KLaHgSe3 [Cmcm, orthorhombic] | r2SCAN+rVV10 | mean net atomic charge of K from Bader analysis: 0.83 e | mean net atomic charge of La from Bader analysis: 1.85 e | mean net atomic charge of Hg from Bader analysis: 0.20 e | mean net atomic charge of Se from Bader analysis: -0.96 e
Bi2O3 [Pm] | r2SCAN | E_hull: 111 meV/atom | atomization energy per atom: 3.79 eV/atom | crystallographic density D_x: 8.90 g/cm3 | E_form (SOC): -0.999 eV/atom [measured: Bi2O3 (P21/c): cohesive energy 3.5977 eV per atom (298.15 K, enthalpy of atomisation at 298 K), formation enthalpy -573.9 kJ/mol, or -1.19 eV/atom; Bi2O3 (α (bismite), P21/c): density 9.371 g/cm³ (X-ray)]
Sc5Pd4Ga [P4/mmm, tetragonal] | r2SCAN | cell volume per atom: 18 Å^3/atom
CaCu2Zn5 [Immm, orthorhombic] | r2SCAN | reflectivity (450 nm): 72 % | reflectivity (550 nm): 83 % | reflectivity (633 nm): 84 % | reflectivity (650 nm): 84 %
LiSc2TaN4 [Fmm2] | r2SCAN | E_hull: 7 meV/atom | atomization energy per atom: 6.31 eV/atom | crystallographic density D_x: 6.39 g/cm3 | E_form (SOC): -1.719 eV/atom
LiAcSiO4 [Pnma, orthorhombic] | r2SCAN | electric field gradient V_zz at Li: -0.22 ×10²¹ V/m² | η_Q(Li): 0.59 | absolute value of the nuclear quadrupole coupling constant of lithium: 0.208 MHz | highest nuclear quadrupole resonance frequency of lithium: 0.110 MHz | electric field gradient V_zz at Ac: 25.3 ×10²¹ V/m² | η_Q(Ac): 0.20
Li5Fe3Sn2O10 [P-1, triclinic] | r2SCAN+U | computed band gap E_g: 1.2 eV
Ba3CaIr2O9 [P-3m1, trigonal] | r2SCAN | partial DOS of Ba 5d states at E_F per eV and Ba atom: 0.025 | partial DOS of Ca 3d states at E_F per eV and Ca atom: 0.016 | partial DOS of Ir 5d states at E_F per eV and Ir atom: 0.61 | partial DOS of O 2p states at E_F per eV and O atom: 0.12
HgP2 [R3m, rhombohedral] | r2SCAN+rVV10 | mean net atomic charge of Hg from Bader analysis: 0.03 e | mean net atomic charge of P from Bader analysis: -0.01 e
C14H17N3O2 [P-1, triclinic] | r2SCAN+rVV10 shifted to the HSE06 gap | long-wavelength refractive index: 1.74 | high-frequency relative permittivity: 3.02 | index of refraction n for 589 nm light: 1.80 | Δn(λ → ∞): 0.408 | birefringence value (Δn) at λ = 589 nm: 0.497 | V-number: 15
MgAu2Al3 [Pmc2_1, orthorhombic] | r2SCAN | volume-normalized absorption cross section of a small nanosphere in water (400–700 nm): 12 μm²/μm³ | volume-normalized absorption cross section of a small nanosphere in water (700–1350 nm): 4.0 μm²/μm³
BaGa2O(BO3)2 [R32, rhombohedral] | r2SCAN | energy spacing of the two uppermost valence bands: 0.00 eV
ordered NaIn0.75Al0.25Se2 [R-3m, rhombohedral] | r2SCAN | absolute value of the nuclear quadrupole coupling constant of aluminum: 0.427 MHz | highest nuclear quadrupole resonance frequency of aluminum: 0.128 MHz
CrSi2-type TaGe2 | r2SCAN | K_0: 163 GPa
TlNpSnCl6 [P-31c] | r2SCAN+U | cell volume per atom: 35 Å^3/atom
La2RhPdAu [P21/m] | r2SCAN | Pd 4d orbital occupancy per atom: 9.3 | E_F-referenced center of mass of the occupied Pd 4d partial DOS: -2.89 eV | Au 5d orbital occupancy per atom: 9.6 | E_F-referenced center of mass of the occupied Au 5d partial DOS: -4.93 eV